Formula; System; Functional; Remark; Molecular ΔE_ads (negative for binding) [eV]
amorphous SiO2 with 4.1 OH/nm²; "MoCl5 adsorbed on a full inhibitor layer of trimethoxy(propyl)silane (bound by Si(nPr)(OMe)3 + H* → SiC5H13O2* + CH4O; 2.8 per nm²), 1.45 nm² cell"; rev-vdW-DF2//r2SCAN+rVV10; "not checked against measurements; one patch of a glass that a learned potential made; the slab has a lower form"; -0.48
amorphous Si3N4 surface with 4.3 NH2 nm⁻² and 4.3 NH nm⁻²; "tricarbonyl(2,3-dimethylbutadiene)ruthenium adsorbed on a full inhibitor layer of acetic acid (bound by AcOH + NH2* → C2H3O2* + NH3; 4.3 per nm²), less one molecule per cell,, 1.16 nm² cell"; rev-vdW-DF2//r2SCAN+rVV10; "not checked against measurements; one patch of a glass that a learned potential made; the slab has a lower form"; -0.68
clean copper (111) surface; 1-hexyne adsorbed, 0.88 nm² cell; rev-vdW-DF2//r2SCAN+rVV10; this method missed its lab check on desorption; -1.55
clean ruthenium (0001) surface; "RuO4 adsorbed on a full inhibitor layer of benzotriazole (bound by benzotriazole → C6H5N3*; 1.9 per nm²), 1.57 nm² cell"; rev-vdW-DF2//r2SCAN+rVV10; not checked against measurements; -3.28
amorphous HfO2 with 6.7 OH per nm²; "MoCl5 adsorbed on a full inhibitor layer of acetic acid (bound by AcOH + OH* → C2H3O2* + H2O; 6.7 per nm²), 1.19 nm² cell"; HSE06-D3(BJ)//r2SCAN+rVV10; "not checked against measurements; one patch of a glass that a learned potential made"; -1.41
clean tungsten (110) surface; "dicarbonyl(methylcyclopentadienyl)(nitrosyl)molybdenum adsorbed on a full inhibitor layer of acetylacetone (enol) (bound by Hacac → C5H7O2* + ½ H2; 2.7 per nm²), less one molecule per cell,, 1.48 nm² cell"; r2SCAN+rVV10; "not checked against measurements; the adsorbed molecule has taken so much charge that it has all but reacted"; -6.54
bare TiN(100); tetraisopropoxohafnium adsorbed, 1.78 nm² cell; rev-vdW-DF2//r2SCAN+rVV10; not checked against measurements; -3.40
amorphous Al2O3 with 7.2 OH/nm²; "WCl5 adsorbed on a full inhibitor layer of bis(dimethylamino)dimethylsilane (bound by SiMe2(NMe2)2 + H* → SiC4H12N* + C2H7N; 1.8 per nm²), 1.11 nm² cell"; optB88-vdW//r2SCAN+rVV10; "not checked against measurements; it binds more strongly between the inhibitors; one patch of a glass that a learned potential made; the slab has a lower form"; -1.06